TiCr2AlC2 (P63/mmc), +2% uniaxial strain along [0001]; HISS; electronic DOS in a window of about ±0.4 eV centered on the Fermi energy 0.175 states/eV per atom; spin polarization P close to the Fermi level -24.25 %; maximum atom-resolved spin moment 2.355 μ_B
EuHg (Pm-3m), relaxed from the CsCl structure type; HSE06 hybrid DFT; electronic DOS in a window of about ±0.4 eV centered on the Fermi energy 0.534 states/eV per atom; spin polarization P close to the Fermi level -2.52 %; maximum atom-resolved spin moment 7.010 μ_B